CaPb2Br6, sheet; HISS; computed widest gap near the Fermi level: 4.295 eV; computed gap between filled and empty levels: 4.295 eV
Al7As5Sb2 [I-4m2]; r2SCAN0; computed widest gap near the Fermi level: 2.455 eV; computed gap between filled and empty levels: 2.455 eV
Al6As5Sb [Pmm2], Si at the Al position (site 1 of 4), substituted fraction x = 1/12; HSE06; computed widest gap near the Fermi level: 1.225 eV; computed gap between filled and empty levels: 0.000 eV
InGaAs2 [R3], neutral As vacancy (site 1 of 4), 32-atom cell; HSE06; computed widest gap near the Fermi level: 0.514 eV; computed gap between filled and empty levels: 0.000 eV; vs expt.: Ga0.5In0.5As (alloy, F-43m): band gap 0.72 eV (polycrystal, 300 K, direct, n = 5e16 to 2.5e18 cm-3, photoconductivity)
Mg3BN3 [P4/mmm], Pt substituting for B, 1 in 8; PBEsol; computed widest gap near the Fermi level: 0.903 eV; computed gap between filled and empty levels: 0.000 eV
Hf2ZrS4Se2 [P3m1], Te at the Se position (next to 3 Hf), substituted fraction x = 1/8; HSE06+D3(BJ); computed widest gap near the Fermi level: 0.689 eV; computed gap between filled and empty levels: 0.689 eV
ordered Rb0.5K0.5Cl [Fm-3m]; PBE0; computed widest gap near the Fermi level: 7.042 eV; computed gap between filled and empty levels: 7.042 eV
α-PbO2, Co at the Pb position, substituted fraction x = 1/8; r2SCANh (remark: doubtful: the k-mesh, or the interpolation on it, may be too coarse); computed widest gap near the Fermi level: 0.414 eV; computed gap between filled and empty levels: 0.414 eV; vs expt.: undoped PbO2 (β, P42/mnm): optical gap 1.7 eV
Mg3CdSn2O8 [C2/m], neutral Sn vacancy, 28-atom cell; r2SCAN; computed widest gap near the Fermi level: 1.510 eV; computed gap between filled and empty levels: 0.000 eV
Al7PSb6 [I-4m2], neutral P-on-Al antisite (site 1 of 4), 28-atom cell; HSE06; computed widest gap near the Fermi level: 0.244 eV; computed gap between filled and empty levels: 0.000 eV
HfSnO4 [Cmmm]; HSE06; computed widest gap near the Fermi level: 4.120 eV; computed gap between filled and empty levels: 4.120 eV
SrCu2O2 [I41/amd], N at the O position, 25% N doping; r2SCAN; computed widest gap near the Fermi level: 1.354 eV; computed gap between filled and empty levels: 0.000 eV; vs expt.: SrCu2O2 (I41/amd): band gap 3.2 eV (p-type)
t-ZrO2, Lu at the Zr position, substituted fraction x = 1/8; PBEsol; computed widest gap near the Fermi level: 3.879 eV; computed gap between filled and empty levels: 0.000 eV; vs expt.: undoped ZrO2 (tetragonal, P42/nmc): band gap 5.8 eV
Fr2AsOF5 [I4mm], neutral Fr vacancy, 36-atom supercell; r2SCANh; computed widest gap near the Fermi level: 4.444 eV; computed gap between filled and empty levels: 0.166 eV; net spin moment of the cell: 1 μB; largest spin moment on one atom: 0.324 μB
HfBr2I2 [P-1], Cl at the I position, substituted fraction x = 1/12; PBE0; computed widest gap near the Fermi level: 4.079 eV; computed gap between filled and empty levels: 4.079 eV
CsPbI3 [Cmcm]; PBEsol; computed widest gap near the Fermi level: 2.266 eV; computed gap between filled and empty levels: 2.266 eV